DFT results

1. Nb$_{3}$W$_{2}$ [No. 139]: PET-OMat-S (machine-learned potential) lowest optical phonon at the zone centre (negative if imaginary) 82.58 cm⁻¹
2. InP [P4/nmm]: r2SCAN+D3(BJ) lowest optical phonon at the zone centre (negative if imaginary) 73.21 cm⁻¹